Gd2O2Te [I4/mmm] / PBE0 / maximum spin magnetic moment on a single atom: 6.852 Bohr magnetons
FeLi2Ge2O6 [Fdd2, no. 43] / r²SCAN / maximum spin magnetic moment on a single atom: 3.590 Bohr magnetons
Fe2Cu2Li4O7 [C2/c, no. 15] / PBE+U / maximum spin magnetic moment on a single atom: 4.260 Bohr magnetons
AlVO3 [R3c, no. 161], ferromagnetic order / PBE / maximum spin magnetic moment on a single atom: 1.519 Bohr magnetons
calcite-type MnCO3 / PBE+U / maximum spin magnetic moment on a single atom: 4.650 Bohr magnetons; vs experiment: ordered moment 5 μB (calcite, for Mn)
EuO [R3m, no. 160] / HSE06 (remark: not the ground state) / maximum spin magnetic moment on a single atom: 6.622 Bohr magnetons; vs experiment: EuO (rock salt, Fm-3m): ordered moment 6.9 μB (for Eu)
CoNiF4 [Cmmm], +1.2% biaxial strain in the (001) plane / LDA (VWN)+U / maximum spin magnetic moment on a single atom: 2.736 Bohr magnetons
Mn2LuBSi [Cmcm, no. 63] / PBE / maximum spin magnetic moment on a single atom: 1.090 Bohr magnetons
FeTe, ultrathin sheet / PBEsol / maximum spin magnetic moment on a single atom: 1.911 Bohr magnetons
NiLa2O4 [Fmmm, no. 69] / PBE / maximum spin magnetic moment on a single atom: 1.261 Bohr magnetons; vs experiment: NiLa2O4 (phase not stated): ordered moment 1.68 μB (for Ni, neutron diffraction)
AlNiBa2F9 [P2_1, no. 4] / PBE+U / maximum spin magnetic moment on a single atom: 1.830 Bohr magnetons
HfCoLa2O6 [Fm-3m, no. 225], at the lattice parameters of La2CoTiO6 / HSE06 / maximum spin magnetic moment on a single atom: 0.897 Bohr magnetons
FeBiLaScO6 [R3, no. 146] / PBE (remark: not the ground state) / maximum spin magnetic moment on a single atom: 3.931 Bohr magnetons
CrScMg4O7 [P6_3/mmc, no. 194] / PBE+U / maximum spin magnetic moment on a single atom: 3.000 Bohr magnetons
SrCo2As2O8 [P-1] / r²SCAN / maximum spin magnetic moment on a single atom: 2.680 Bohr magnetons
Ag2Ni2O3 [P212121] / PBE+U / maximum spin magnetic moment on a single atom: 1.770 Bohr magnetons